First-principles data

Formula	Case	Functional	Remark	Result
V_As+2F defect near the interface of Al$_{2}$O$_{3}$ on In$_{0.5}$Ga$_{0.5}$As(001) with an As-terminated surface	1.1 Å into the In0.5Ga0.5As from interface 1, the upper As-terminated (001) face of In0.5Ga0.5As against Al2O3	hybrid DFT (HSE06)	one site in one model	net spin moment of the cell at charge 0 1 Bohr magnetons; Hirshfeld spin on the main spin-bearing atom, In, q = 0 0.38 Bohr magnetons
V_Ge near the SiO$_{2}$/Ge(001) interface	0.8 Å into the Ge from interface 1, at a site bonded to 2 Ge + 2 O	hybrid DFT (HSE06)	one site in one model	net spin moment of the cell at charge 0 0.00 Bohr magnetons; shortest O-Ge distance across the vacancy in charge state 0 1.86 Å